{"compound": "I-42d CdSiAs2(101) on I-42d AgGaS2(101)", "method": "r2SCAN+rVV10", "W_sep [J/m^2]": 0.68, "closest approach of atoms across the junction [Å]": 2.40, "dipole at the interface [eV]": -1.31}
{"compound": "film of crystalline Mo3Rh on HfO2", "method": "DFT-r2SCAN", "remark": "a learned potential made the glass; this method failed its lab check", "metal gate effective work function [eV]": 3.968}